Simulation summary

| Crystal | Space group | Case | measured | Method | Remark | Result |
|---|---|---|---|---|---|---|
| Ca4Pd3RhF16 | P-1 | - | - | PBE0 | - | formation energy -2.75 eV per atom |
| (210)-oriented VRuAs surface | F$\bar{4}$3m | - | - | DFT (r2SCAN) | may be polar | surface energy 2.01 J/m² |
| W$_2$NiC$_2$ | Pmm2 | - | - | DFT (r2SCAN) | the magnetic order is undecided | largest atomic moment 0.71 μB; magnetisation 0.07 T; size of the spin polarisation at Fermi level 15 %; lead of parallel spins over the best other order 0.0 meV per magnetic atom |
| NiTiMoO$_6$ | Cm | - | - | r²SCAN+U | - | net magnetic moment 0.00 μB per atom |
| Ra$_3$Fe$_4$O$_9$ | Im$\bar{3}$ | - | - | r²SCAN+U | - | bulk modulus 92 GPa |
| AgAl$_3$O$_5$ | P$\bar{6}$2m | - | - | DFT (r2SCAN) | - | density 4.86 g/cm³; energy above competing phases 81 meV/atom; cohesive energy 5.82 eV/atom |
| (010)-oriented NaLiRuNbO$_6$ surface | Pc | - | - | DFT (r2SCAN) | - | surface energy 1.17 J/m² |
| Cr3SiTe3 | Cm | - | - | DFT (r2SCAN) | - | largest atomic moment 3.66 μB; magnetisation 0.24 T; size of the spin polarisation at Fermi level 6 %; lead of parallel spins over the best other order -120 meV per magnetic atom |
| yttrium vanadate | P2$_1$/c | - | YVO4 (I41/amd): band gap = 3.5 eV (host of activated phosphor) | hybrid DFT (HSE06) | - | theoretical band gap 4.90 eV |
| Rb$_3$Y$_2$(AsO$_4$)$_3$ | Ia$\bar{3}$d | - | - | DD-RSH-CAM with r²SCAN's spin-orbit coupling | - | theoretical band gap 7.49 eV |
| Mn2BiTe | Pnma | - | - | DFT (r2SCAN) | - | volume 24.4 Å³ per atom |
| AcBN2 | P-1 | - | - | G0W0 with the Bethe-Salpeter equation (from r²SCAN) | - | energy of the lowest direct exciton by G0W0 and the Bethe-Salpeter equation 3.23 eV |
| MnVO$_3$ | P$\bar{1}$ | - | - | r²SCANh | - | largest atomic moment 4.05 μB; magnetisation 0.00 T; lead of parallel spins over the best other order -18 meV per magnetic atom |
| wurtzite beryllium selenide | P6$_3$mc | - | BeSe (F-43m): cohesive energy = 725 kJ/mol, or 3.76 eV per atom (heats of formation); BeSe (sphalerite, F-43m): density = 4.315 g/cm³ | r²SCAN+rVV10 | - | density 4.28 g/cm³; cohesive energy 4.23 eV/atom |
| Tl$_2$GeS$_3$ | Cmc2$_1$ | - | Tl2GeS3 (P-1): band gap = 2.3 eV | hybrid DFT (HSE06) | - | theoretical band gap 1.71 eV |
| Li$_2$C$_2$O$_4$·10H$_2$O | C2/m | - | - | hybrid DFT (HSE06) | - | theoretical least direct gap 5.43 eV |
| AgNiFeSnO5 | Pmn21 | - | - | r²SCAN+U | - | shear modulus 41 GPa; Young's modulus 113 GPa |
| (100)-oriented LiAuTe surface | F$\bar{4}$3m | different surface termination | - | r²SCAN+rVV10 | - | surface energy 0.85 J/m² |
| Dy$_2$MnSi | Pmma | - | - | DFT (r2SCAN) | - | formation energy -0.43 eV per atom |
| PmBr3 | R-3 | - | PmBr3 (PuBr3 type, Cmcm): density = 5.38 g/cm³ | r²SCAN+rVV10 | - | density 4.36 g/cm³ |
| WNF | I4$_1$/a | - | - | DFT (r2SCAN) | - | net magnetic moment 0.00 μB per atom |
| (20$\bar{1}$)-oriented BaSr$_3$Ag$_4$Bi$_4$ surface | C2/m | - | - | r²SCAN+rVV10 | - | ionization potential 2.72 eV |
| LaPdCu2 | Pnma | - | - | r²SCAN+rVV10 | - | formation energy -0.36 eV per atom |
| K$_2$Cu$_2$TiTe$_4$ | P4$_2$/mcm | - | - | hybrid DFT (HSE06) | - | theoretical least direct gap 1.62 eV; theoretical band gap with spin-orbit coupling 1.44 eV |
| Gd$_3$TiO$_6$ | P2$_1$/c | - | - | r²SCAN+U | - | density 7.67 g/cm³; energy above competing phases 86 meV/atom |
| Cs3OI | Pm-3m | - | - | hybrid DFT (HSE06) | - | theoretical least direct gap 1.56 eV |
| ThTcCo | Imma | double counting: fixed, kelvin: 600 | - | PBEsol+DMFT at 600 K with a fixed double counting | - | magnetic ions' share of the states at the poorer edge of the gap by DMFT, taken as 0 if there is no gap or a wide band sets it 0.00 % |
| FeCrV$_2$O$_8$ | P1 | - | - | r²SCAN+U | - | density 4.56 g/cm³; energy above competing phases 82 meV/atom |
| Ga$_4$Al$_2$Te$_3$S$_3$ | Cm | - | - | DD-r²SCANH with spin-orbit coupling | - | excess of the least direct gap over the band gap by DD-r2SCANH 0.19 eV |
| GaBAs$_2$ | I$\bar{4}$2d | - | - | r²SCAN+rVV10 | - | shear modulus 78 GPa; Young's modulus 187 GPa |
| Ba$_2$Sr$_2$BiSbTe | P2$_1$2$_1$2$_1$ | - | - | r²SCAN+rVV10 | - | energy above competing phases 11 meV/atom |
| NaAlTe2 | C2/m | - | - | DFT (r2SCAN) | - | net magnetic moment 0.00 μB per atom |